DFT results

crystal	system	functional	remark	binding energy E_b of the fluorine 1s level with respect to the vacuum level of the surface without adsorbates (calibrated to one measured line) [eV]
hydroxylated α-Al2O3(0001), with 15.3 bridging OH per nm²	F atom (bonded to P) of intact adsorbed PF5, coverage 0.73 per nm²	r2SCAN ΔSCF on r2SCAN+rVV10 geometries	its lab check passed, but had no case like this; at best metastable, as a reacted form is lower; a bond of the surface opens	690.89